Task: estimate the transition-state theory on optB88-vdW//r2SCAN+rVV10 (no better than guessing on published processes) result for the initial uptake of tetrakis(dimethylamido)hafnium after the inhibitor butanethiol (100 Pa; a layer with a one-molecule gap in each cell wherever it stays) on amorphous WO3 with 4.1 OH per nm² (a model of tungsten's native oxide) versus amorphous HfO2 with 6.7 OH per nm² (precursor at 10 Pa) (remark: r2SCAN+rVV10 missed its lab check on sticking probabilities; first steps on ideal surfaces, not a film's selectivity; one patch of a glass that a learned potential made; this approach missed its lab check on selectivity; uptake on HfO2 is rough; uptake on oxidised W is rough).
Answer: decades of uptake selectivity, oxidised W over HfO2, at 150 °C 0.0, decades of uptake selectivity, oxidised W over HfO2, at 250 °C 0.0 and decades of uptake selectivity, oxidised W over HfO2, at 350 °C 0.4